Calculated properties

* amorphous Al2O3 bearing 7.2 OH groups per square nanometer, C atom (bonded to 3 H and C; 5.3 Å above the adsorbate-free surface's top heavy atom; one of 3 alike) of intact adsorbed Zr(NEtMe)4, adsorbate coverage of 0.45 per nm²: r2SCAN+rVV10 (remark: one small patch, and a learned potential made the glass; the surface is metastable, as it has a lower form; at best metastable, as a reacted form is lower; a bond of the surface opens) C–H bond length 1.09 Å, d(C–C) 1.53 Å
* iridium interstitial in amorphous CaMgSi2O6, Fermi level in the centre of the gap: PBEsol on r2SCAN geometries (remark: not checked against measurements; a learned potential made the glass) stable charge state q 1 e
* amorphous Ga-Zn oxide (Ga:Zn = 2:1), O atom (bonded to 1 Ga and 3 Zn; 3.90 Å from the defect) at interstitial H (charge -1; as a hydroxyl; nearest metals Ga at 2.2 Å, Ga at 2.2 Å, Zn at 2.4 Å, Ga at 2.9 Å and Ga at 3.1 Å): DFT-r2SCAN (remark: such values missed their lab check; a learned potential made the glass; metals trap two of the electrons) ¹⁷O quadrupole coupling C_Q (eQV_zz/h) -1.54 MHz, asymmetry η_Q of the quadrupole coupling tensor 0.36
* the reaction Ru(PhEt)(chd)(g) + 28 H2O(g) → Ru(s) + 14 CO2(g) + 37 H2(g), PhEt: ethylbenzene, chd: 1,3-cyclohexadiene: r2SCAN+rVV10//rev-vdW-DF2 (remark: this method missed its lab check, putting depositions too far uphill) reaction energy from total electronic energies 15.88 eV, reaction free energy at 200 °C with each gas at 1 bar -1.97 eV, reaction free energy at 300 °C with each gas at 1 bar -4.32 eV, reaction free energy at 400 °C with each gas at 1 bar -6.78 eV
* ZrN(100), initially unterminated, after 2.4 N/nm² were exchanged for 3 F each, removal of one surface atom as ZrF(g), surface unit cell of 0.84 nm²: RPBE//r2SCAN+rVV10 (remark: not checked against measurements; an upper bound) E_removal (easiest site found, any ligands from the surface) 6.90 eV
* TiN (112) in Fm-3m, no. 225, unreconstructed step vicinal to Ti-terminated (111), second-lowest-energy edge termination in PBEsol at midway chemical potentials, least-coordinated atom Ti with 3 neighbours, 0.33 excess N per step period relative to bulk and terraces: DFT-PBEsol (remark: not checked against measurements) WF 3.93 eV; vs expt.: TiN (Fm-3m): work function = 3.75 eV
* interstitial H in amorphous InGaZnO4 of low density (5.24 g/cm³), 168-atom sample no. 2: DD-PBE0 + transition-state theory with r2SCAN prefactors (remark: a learned potential made the glass; the activation energy is too high, to judge by measurements) log10 defect diffusivity (cm²/s), 100 °C, E_F at conduction band minimum, trapping at q = -1 -16.9, log10 defect diffusivity (cm²/s), 200 °C, E_F at conduction band minimum, trapping at q = -1 -13.5, log10 defect diffusivity (cm²/s), 300 °C, E_F at conduction band minimum, trapping at q = -1 -11.3, log10 defect diffusivity (cm²/s), 400 °C, E_F at conduction band minimum, trapping at q = -1 -9.9
* single Zn atom adsorbed at the B step edge (triangular microfacet) of Ti(0001): transition-state theory on r2SCAN+rVV10 with PBEsol's prefactor (remark: this method missed its lab check on barriers; the program warned about an electronic state) Γ_hop per path for step descent at 25 °C 13 s⁻¹, Γ_hop per path for step descent at 100 °C 2600 s⁻¹, Γ_hop per path for step descent at 250 °C 1e+06 s⁻¹, Γ_hop per path for step descent at 400 °C 2.8e+07 s⁻¹